Computed values

crystal & system & method & isotropic ¹⁴N hyperfine coupling a [MHz] & axial ¹⁴N hyperfine coupling b (A∥ = a + 2b) [MHz] & quadrupole coupling eQVzz/h of ¹⁴N [MHz] & net spin on the atom (in its Voronoi cell) [electrons] \\
\hline
beta-silicon nitride & C in an interstitial position, charge 0, spin 1, about Cs symmetry, nucleus: N with 3 Si at 1.72 to 1.74 Å, 4.03 Å from the atom with the most spin, mean of 2 alike & DD-PBE0 on HSE06 geometries & 1.20 & 0.44 & -2.31 & 0.014 \\